Simulation summary

1. gas-phase reaction WOCl4(py) → WOCl4 + pyridine, py: pyridine: PBE0-D3(BJ) d(W-N) to the leaving ligand in the reactant 2.463 Å, total Wiberg-Mayer bond index to the leaving ligand 0.24, relaxed stretching force constant of the bond being broken 71 N/m, sum of Bader atomic charges over the leaving ligand in the reactant 0.08 e, vertical electronic dissociation energy (unrelaxed fragments) 125 kJ mol⁻¹
2. gas-phase reaction WOF4(NHMe2) → WOF4 + HNMe2: PBE0-D3(BJ) d(W-N) to the leaving ligand in the reactant 2.424 Å, total Wiberg-Mayer bond index to the leaving ligand 0.24, relaxed stretching force constant of the bond being broken 88 N/m, sum of Bader atomic charges over the leaving ligand in the reactant 0.13 e, vertical electronic dissociation energy (unrelaxed fragments) 142 kJ mol⁻¹